Formula & Case & Theory & Remark & E(0/-1) − E_V in terms of the 4H-SiC valence band edge [eV] \\
\hline
near-interfacial C atom occupying one Si site in a stack of SiO₂ on the polar planes of 4H-SiC & at a depth of 1.4 Å in 4H-SiC, measured from interface 2 between its C face (0001̄) and SiO₂ & HISS & one site in one model; one charge is only metastable; the same calculation in HSE06 missed its lab check & 3.95 \\